Calculated properties

Task: estimate the r2SCAN, static, by perturbation theory result for monoclinic Pb₂ZnWO₆ (lead zinc tungsten oxide) in Cm.
Answer: zero-frequency second-order non-linear optical coefficient d of the powder 4.13 pm/V and static SHG d_max (parallel polarizations) 5.50 pm/V

Q: What does r2SCAN, static, by perturbation theory give for K2NaSbS3 in Cc?
A: The zero-frequency second-order non-linear optical coefficient d of the powder is 7.25 pm/V and the static SHG d_max (parallel polarizations) is 16.55 pm/V.

Task: estimate the r2SCAN, static, by perturbation theory result for orthorhombic CaB₂O₄ in Aea2.
Answer: zero-frequency second-order non-linear optical coefficient d of the powder 1.16 pm/V and static SHG d_max (parallel polarizations) 1.73 pm/V

Task: estimate the r2SCAN, static, by perturbation theory result for Na4Sn3S8 in P-4.
Answer: zero-frequency second-order non-linear optical coefficient d of the powder 6.57 pm/V and static SHG d_max (parallel polarizations) 8.98 pm/V

Q: What does r2SCAN, static, by perturbation theory give for Li2BaSnS4 in I-42m?
A: The zero-frequency second-order non-linear optical coefficient d of the powder is 6.93 pm/V and the static SHG d_max (parallel polarizations) is 9.47 pm/V.